Simulation summary

At the HSEsol level, CsFPb26Se26 [No. 160] shows a formation energy of -0.66 eV atom⁻¹.